First-principles data

Formula, Case, Theory, Remark, "Distance from the Se atom to its nearest neighbour, Zr (charge -2) [Å]", Displacement of the Se atom from the lattice site (charge -2) [Å], "Distance from the Se atom to its nearest neighbour, Zr (charge -4) [Å]", Displacement of the Se atom from the lattice site (charge -4) [Å]
tetragonal ZrO2, Se_O center, DFT (r2SCAN), this charge state isn't settled, 2.41, 0.38, 2.51, 0.42